We ran DFT-r2SCAN on Sr2TiRuO6 in P4/mmm (+2.4% biaxial strain in the (001) plane, other dimensions held) (remark: doubtful) and found that its spin polarisation near the Fermi level is -89.74 % and its largest spin moment on one atom is 1.439 μB.
When LaVSe₄ in P6̄m2, hexagonal is calculated with DFT (LDA), the spin polarisation near the Fermi level is 99.19 % and the largest spin moment on one atom is 1.840 μB.
When RhCo₁₁ in Pmm2, orthorhombic is calculated with DFT-PBEsol, the spin polarisation near the Fermi level is -35.99 % and the largest spin moment on one atom is 1.666 μB.
We ran DFT-r2SCAN on TiCo in Pm3̄m, cubic (remark: not the ground state; doubtful) and found that its spin polarisation near the Fermi level is 64.40 %.
We ran DFT-PBE on BaPbRu₂O₆ in P4/mmm, tetragonal and found that its spin polarisation near the Fermi level is -0.86 %.
When CuCo3 in R-3m is calculated with LDA (VWN), the spin polarisation near the Fermi level is -67.27 % and the largest spin moment on one atom is 1.671 μB.
We ran DFT-PBE on FeCl₂ in P4₂/mnm, tetragonal (under biaxial strain of -0.8% in the (001) plane) (remark: not the ground state) and found that its spin polarisation near the Fermi level is -100 %, its largest spin moment on one atom is 3.490 μB and its mean in-plane stress, positive in tension is -0.471 GPa. As measured, unstrained FeCl2 (hexagonal, R-3m) has an ordered moment of 4.4 μB (for Fe, neutron diffraction).
When NbMoCo₁₀ in R3̄, rhombohedral is calculated with DFT-PBEsol, the spin polarisation near the Fermi level is -36.18 % and the largest spin moment on one atom is 1.261 μB.
We ran AM05+U on Co₂SiO₄ in Fd3̄m, cubic (under biaxial strain of +3% in the (001) plane) and found that its spin polarisation near the Fermi level is -99.99 % and its largest spin moment on one atom is 2.697 μB. Experiment gives unstrained Co2SiO4 (Pnma) an ordered moment of 3.35 μB (single crystal, for Co, Co2 site (4c), neutron diffraction).
When Fe6PdNi in P4/mmm (-1.5% biaxial strain in the (001) plane) is calculated with DFT-PBEsol, the spin polarisation near the Fermi level is -62.36 %, the largest spin moment on one atom is 2.716 μB, the energy relative to the unstrained cell is 0.871 meV/atom and the mean in-plane stress, positive in tension is -0.609 GPa.
When LuScMn2O6 in P-3m1 is calculated with DFT-PBEsol (remark: doubtful), the spin polarisation near the Fermi level is -22.87 %.
When a 2D slab of TaVS₂Se₂ (in the unit cell of TaNbS₂Se₂) is calculated with WC, the spin polarisation near the Fermi level is 30.28 % and the largest spin moment on one atom is 1.275 μB.
When cubic perovskite BaRuO3 in Pm-3m is calculated with DFT (LDA), the spin polarisation near the Fermi level is 0.72 %.
We ran DFT-PBEsol on RbTi₂PCl₆ in P4/mmm, tetragonal and found that its spin polarisation near the Fermi level is 99.33 %.
We ran DFT-PBE on Sr₂FeOsO₆ in Fm3̄m, cubic (under biaxial strain of +3% in the (111) plane) and found that its spin polarisation near the Fermi level is 40.40 % and its largest spin moment on one atom is 3.672 μB.
When antiperovskite Fe₃NiN is calculated with DFT-PBEsol, the spin polarisation near the Fermi level is -44.66 % and the largest spin moment on one atom is 2.269 μB.